Computed values

Task: estimate the HSE06 result for the Ca_Zr–V_O complex in m-zirconia (charge +1, spin 1/2, on the O site with 3 Zr at a mean 2.09 Å, about C1 symmetry, nucleus: Zr with 7 O at 2.03 to 2.27 Å, 2.15 Å from the atom with the most spin) (remark: this charge is never the stable one; the isotropic part is numerically unsure by about 3 MHz; the isotropic part lacks core polarization).
Answer: isotropic hyperfine parameter a for zirconium-91 10.3 MHz

Q: What does r2SCAN-D4//ωB97X-D3(BJ) give for the product adduct of the vapor-phase abstraction step TaCl5 + GeH3 → TaCl4 + GeH3Cl (doublet state) (remark: not checked against measurements; strong spin-orbit coupling is left out)?
A: The relative enthalpy at 298 K (vs. separated reactants) is -58.0 kJ/mol.

Q: What does B3LYP-D4/C-PCM with no outer waters give for aqueous [Al(C10H13N2O8)(H2O)] (octahedral, singlet, ligand bound by 2 amine N and 3 carboxyl O, protonated at carboxyl O; ligand, in any protonation state: ethylenediaminetetraacetate)?
A: The largest harmonic wavenumber is 3772 cm^-1.

Task: estimate the r²SCAN result for W_Ge-doped rutile-type GeO2 (P42/mnm) at 6.25% Ge-site occupancy (2.2×10^21 cm^-3) (neutral dopant array, unrelaxed cell (undoped r2SCAN lattice), site symmetry mmm, SOC off) (remark: not checked against measurements; another form is close in energy, and other methods may prefer it; dopant states pin the Fermi level, so the carrier count is an estimate).
Answer: calculated band centre of the majority-spin W d impurity band in the band gap above the VBM 1.76 eV, calculated E_d,min − E_V for the majority-spin W d level in the gap 1.65 eV, calculated upper edge of the majority-spin W d in-gap level relative to the VBM 1.84 eV, occupation of the majority-spin W d level in the band gap 100 % and localization on W of the majority-spin W d level in the gap 77 %

Task: estimate the LDA result for polar orthorhombic (Pca21) ZrO2 with Sr on 6.25% of the cation sites and W on 6.25% of the cation sites (stress-free, one quasi-random Zr28Sr2W2O64 cell, uniform polarization reversal through the tetragonal structure) (remark: not checked against measurements).
Answer: ΔE(reversed − initial), same dopant site occupancy -11.3 meV per formula unit and switched charge density along c divided by two (P_s) 53.9 μC/cm2

Task: estimate the optB88-vdW//rev-vdW-DF2 result for the surface reaction H2O(ads) + O(ads) → 2 OH(ads) on Rh(100) (remark: the same calculation in rev-vdW-DF2 missed its lab check; the saddle is mainly another motion than the bond's breaking; the top lies below the separated reactants or products).
Answer: activation energy relative to the separately adsorbed reactants -0.09 eV

Task: estimate the rev-vdW-DF2 result for an ordered monolayer of the amine C18H39N (R-NH2 → RNH2*, R = octadecyl) on bare NiAl(110) (3.46 molecules per nm², 2 per cell).
Answer: tail gauche bond count 0 per cell, mean number of adsorbate–substrate bonds 1 per molecule and average length of the bonds between the molecule's nitrogen and surface aluminum 2.13 angstrom

Q: What does r²SCAN give for a Si vacancy with added 3 H near the interface of SiO2 on Si0.75Ge0.25(001) strained to Si (at a depth of 3.5 Å in the Si0.75Ge0.25 from interface 1) (remark: one site in one model; the same calculation in HSE06 missed its lab check)?
A: The E(0/-1) − E_V, with E_V of Si0.75Ge0.25 is 0.35 eV.

Q: What does transition-state theory on rev-vdW-DF2//r2SCAN+rVV10 give for the reaction Si2H6(g) → SiH3* + SiH3* (dissociative adsorption; SiH3 goes to the Ga atom and SiH3 to the As atom) at two bonded surface atoms (bare Ga and bare As) on clean GaAs (110) (slab model with a 1.35 nm² lateral cell) (remark: r2SCAN+rVV10 missed its lab check on barriers)?
A: The log10 of the gas-surface reaction rate in s⁻¹ per free site at a reactant gas pressure of 1 Torr and 400 °C is -5.2, the log10 of the gas-surface reaction rate in s⁻¹ per free site at a reactant gas pressure of 1 Torr and 550 °C is -3.9, the log10 of the gas-surface reaction rate in s⁻¹ per free site at a reactant gas pressure of 1 Torr and 700 °C is -2.9, the log k (base 10, s⁻¹) referenced to the adsorbed state, T = 400 °C is 2.8, the log k (base 10, s⁻¹) referenced to the adsorbed state, T = 550 °C is 4.5 and the log k (base 10, s⁻¹) referenced to the adsorbed state, T = 700 °C is 5.6.

Task: estimate the r²SCAN result for the 19 O atoms (those within 4 Å of the defect) at an O vacancy holding two H (charge 0; as two H on metals; the missing O was bonded to 1 In, 2 Ga and 1 Zn; nearest metals Ga at 1.7 Å, Zn at 1.8 Å, In at 2.2 Å, Ga at 3.1 Å and In at 3.7 Å) in a-InGaZnO (In:Ga:Zn = 2:1:1) (remark: not checked against measurements; a learned potential made the glass).
Answer: mean O 1s ΔBE (initial state, same atoms, defective minus defect-free) -0.20 eV

Task: estimate the LC-ωPBE-D3(BJ)/SMD//B3LYP-D4 result for the aqueous oxidation of the Si-Si bond of Si(OH)-Si at a corner of a ten-atom cage cut from silicon and capped with H, as on a (111) face (a cluster model of silicon) by H2O2 with HF (3 further explicit waters, etchant at 1 mol/L, its parts already together, multistep oxidation) (remark: this method missed its lab check).
Answer: Gibbs free energy of the reactant complex relative to the separated reactants at 25 °C 17.7 kJ/mol, G(TS1) − ΣG(isolated reactants) at 25 °C (Si–O bond formation and 3 H transfers) 98.3 kJ/mol, Gibbs free energy of the intermediate (adduct) relative to the separated reactants at 25 °C 98.2 kJ/mol, TS2 free energy at 25 °C referenced to infinitely separated reactants (Si-O bond making, Si-Si and O-O bond breaking, 3 H transfers) 125.5 kJ/mol and ΔG(separated reactants → product complex) at 25 °C -479.3 kJ/mol

Task: estimate the rev-vdW-DF2 result for the band of the bend of CH bonded to two C and N (the higher in wavenumber of 2 such; 2 modes per cell) at the reacting site after the step SiH3(NiPr2) → SiH3* + NiPr2* on clean (0001) surface of ruthenium (computational cell 1.0 nm² in area) (remark: such values missed their lab check in r2SCAN+rVV10; the product may have lower forms).
Answer: mean harmonic wavenumber weighted by IR intensity 1297 cm^-1

Task: estimate the B2GP-PLYP-D3(BJ)//ωB97X-D3(BJ) result for the gas-phase ion-pair formation e⁻ + ScCp2H → ScCpH⁺ + Cp⁻ + e⁻ (remark: not checked against measurements).
Answer: thermodynamic threshold energy at 0 K 8.65 eV

Q: What does r2SCAN molecular dynamics give for one impact of a neutral 50 eV Ar atom on SiO2(101) (α-cristobalite) with single silanols at 4.9 nm⁻² (incidence ⊥ surface, H 0.60 Å off the incident axis at height 0.1 Å, O 1.31 Å off it at depth 0.3 Å, slab T = 0 K, depth from the top host atom (+ below, − above)) (remark: the total energy wasn't well conserved; one trajectory, not a mean)?
A: The E_kin of the slab at 28.9 fs is 13.44 eV, the E_kin of the slab at 34.8 fs is 14.10 eV, the E_kin of the slab at 53.6 fs is 13.27 eV, the E_kin of the slab at 74.9 fs is 16.81 eV, the E_kin of the slab at 167.1 fs is 13.03 eV and the E_kin of the slab at 272 fs is 9.94 eV.

Q: What does HSE06 give for W_Ge in diamond-cubic germanium in Fd-3m (at the measured lattice, charge 0, spin 1, about Td symmetry, nucleus: W with 4 Ge at 2.48 Å, part of the defect and with the most spin)?
A: The Voronoi atomic spin population ρ is 1.768 electrons, the s-projected spin magnetization within the atom's PAW sphere is 0.138 electrons, the l = 1 component of the spin population in the atom's PAW sphere is -0.001 electrons, the d-orbital spin population in the atom's PAW sphere is 1.367 electrons and the f-orbital spin population in the atom's PAW sphere is -0.001 electrons.

Task: estimate the r2SCAN on r2SCAN+rVV10 geometries result for Mg in place of Ti paired with a vacancy of O at the 180° domain wall on (100) in tetragonal PbTiO3 (with a and b clamped to SrTiO3, charge 0, defect at (0.5, 0.5, 0.5) and (0.5, 0.5, 0) of the non-polar parent's cell, one defect per 65 Å² of wall) (remark: not checked against measurements; the defect partly reverses its neighbours).
Answer: energy of attraction between the defect and the domain wall (negative if they repel) 0.060 eV

Q: What does r2SCAN+rVV10 give for the band of the O-H stretch of OH bonded to Al (the higher in wavenumber of 2 such; one mode per cell) at the reacting site before the step O-H* + HfCl4 → O-HfCl3* + HCl on amorphous Al2O3 slab bearing 7.2 OH per square nanometer of surface (computational cell 1.1 nm² in area) (remark: not checked against measurements; one small patch, and a learned potential made the glass; other bonds also changed, which the equation doesn't show)?
A: The I_IR per cell (E ⊥ surface) is 6.1 km/mol.

Task: estimate the PBEsol on HSE06 geometries result for Li_Ga in zinc-blende gallium phosphide in F-43m (charge -1, spin 1/2, about C3v symmetry, nucleus: Ga with 4 P at 2.36 to 2.37 Å, 4.39 Å from the atom with the most spin, mean of 3 alike) (remark: the isotropic part lacks core polarization).
Answer: A_iso(⁶⁹Ga) -9.65 MHz and dipolar hyperfine coupling T(⁶⁹Ga) (A∥ = A_iso + 2T) -0.33 MHz

Task: estimate the r²SCAN result for O diffusion along the coincidence interface of Ir(111) with TiN(001) (coincidence-site match of 16:11 surface cells, θ = 4.3°, TiN strain 3.6%, 0.3%) (remark: this method missed its lab check; an idealized interface).
Answer: barrier to interstitial diffusion of O along [-101] 1.58 eV and barrier to interstitial diffusion of O along [1-21] 1.58 eV

Task: estimate the rev-vdW-DF2 result for the transition state for diffusion of F into the Al-terminated γ-TiAl(110) surface (indices of the four-atom cell, the most weakly bound atom of an adsorbed layer of 10.2 F atoms/nm² (7 per cell), with the others left on the surface, between its most stable site up to 2.15 Å deep and that 2.15 to 5 Å deep) (remark: a whole plane shifted sideways, so it may depend on the slab's size).
Answer: perpendicular height of fluorine measured from the outermost atoms of the clean surface -1.87 angstrom, nearest F–Al separation 1.83 angstrom, nearest F–Ti separation 2.00 angstrom, shortest distance from this fluorine atom to another fluorine atom of the layer 3.58 angstrom and Bader charge of the fluorine atom -0.99 e

Task: estimate the r²SCAN result for Li-for-W substitution in amorphous W64B20N16 (mean value over the sites sampled) (remark: not checked against measurements; a learned potential made the glass; only 2 sites gave a value; sites were chosen for an easy hop of the host's atom).
Answer: defect-pair binding energy with a neighbouring V_W (positive: attractive, negative: repulsive) 0.38 eV, E_m into a neighbouring V_W 0.27 eV and ΔQ relative to W self-diffusion (ΔE_m − E_b, vacancy mechanism, E_b > 0 for attraction) -0.99 eV

Task: estimate the r2SCAN ΔSCF on r2SCAN+rVV10 geometries result for a Si atom (in Cl5Si2; bonded to 3 Cl and Si) of the adsorbed product of the step O-H* + Si2Cl6 → O-Si(SiCl3)Cl2* + HCl (SiCl3 = trichlorosilyl) on (111) surface of TiN with a full oxygen overlayer where the next nitrogen layer would lie and hydrogen on every third oxygen atom (surface coverage 1.08 nm⁻²) (remark: its lab check passed, but had no case like this; an idealized termination; the product may have lower forms).
Answer: Si 2p3/2 core-level binding energy relative to E_F (calibrated against one experimental peak) 103.21 eV

Q: What does r²SCAN give for an O atom (bonded to 2 Ga and 1 Zn; 3.48 Å from the defect) at interstitial H (charge -1; as a hydroxyl; nearest metals Ga at 2.5 Å, Ga at 2.8 Å, Ga at 2.8 Å, Ga at 2.8 Å and Zn at 3.2 Å) in Ga-Zn-O in the amorphous phase (Ga:Zn at. ratio 5:1) (remark: not checked against measurements; a learned potential made the glass; metals trap two of the electrons; without the cell's charged background, about 0.2 eV higher per unit of positive charge; with the core hole its sign may differ)?
A: The initial-state contribution to the O 1s binding energy shift from the average over O atoms in the defect-free film is 0.45 eV and the change in the atom's initial-state O 1s binding energy on introducing the defect is 0.28 eV.

Task: estimate the r2SCAN on HSE06 geometries result for Al on Zn's site next to Cu on Zn's site in wurtzite ZnO in P63mc (charge +1, spin 1/2, about Cs symmetry).
Answer: total spin population on the Al atoms 0.00 electrons, total spin population on the Cu atoms 0.68 electrons, total spin population on the O atoms 0.30 electrons and total spin population on the Zn atoms 0.02 electrons